Calculated properties

[ωB97M-V/SMD//B3LYP-D4 with no outer waters] aqueous species VO2(C2H4O2)(H2O)3⁺, distorted octahedral, singlet, ligand bound by 1 carboxyl O, protonated at carboxyl O; ligand, in any protonation state: acetate: Wiberg index of the vanadium–carboxyl oxygen bond = 0.18, lowest V–oxo Wiberg bond index = 1.81, highest V–oxo Wiberg bond order = 1.98, smallest WBI between V and a coordinated water molecule = 0.20, WBI_max(V–OH₂) = 0.35